| compound | space group | system | functional | result | expt. |
|---|---|---|---|---|---|
| BaY2MnO5 (barium yttrium manganese oxide) | Immm, orthorhombic | uniaxially strained by +1.6% along [100], zero transverse strain | GGA-PBEsol | total magnetic moment per atom 0.5 μB/atom | - |
| B1 aluminium arsenide | - | - | PET-MAD-S 1.6 (machine-learned potential) | bulk modulus B0 87 GPa | AlAs (F-43m): bulk modulus 75.3 GPa |